DFT results

rhombohedral ordered PbSe0.5Te0.5 [#166] was studied in PBE, where its lattice constant a equals 4.519 Å and its lattice constant c equals 44.29 Å.

Within PBEsol, monoclinic Zn3Al2Si3N8 [#6] is found to have a formation energy of -0.96 eV per atom.

A neutral Si vacancy (site 5 of 10) in SnPbSi10Ge12 [P1] (24-atom cell, from the pure elements) was studied in r2SCAN, where its formation energy equals 2.54 eV.

rhombohedral intermetallic Ta3Co2WMo3 [#146] was studied in PBE, where its theoretical band gap equals 0.00 eV.

Within PBE, a (110) slab of CsCl-type TaW (slab thickness = 13.8 Å) is found to have a work function of 4.74 eV.

Within PBEsol, the (100) surface of ZrTiO4 [C2/m] (6.1 Å film) is found to have an ionization energy of 7.68 eV.

A (110) slab of tetragonal ordered Ta0.5Nb0.5C [#123] (slab thickness = 8.9 Å) was studied in PBEsol, where its mean distance to the nearest neighbour equals 2.128 Å, its distance between the film's outermost nuclei equals 6.758 Å and its shortest distance between two atoms equals 2.041 Å.

A (11-20) slab of trigonal ordered Ga0.5Al0.5P [#156] (slab thickness = 7.7 Å) was studied in HSE06@PBE, where its electron affinity equals 3.48 eV.